| Crystal | Space group | Functional | Remark | Energy of mixing from HfTaGe and NbTaGe in the I4/mmm structure [meV/atom] |
|---|---|---|---|---|
| orthorhombic HfNb₃Ta₄Ge₄ | #38 | MACE-MPA-0 (machine-learned potential) | doubtful: the cell and its end members may not have kept one structure | -5.295 |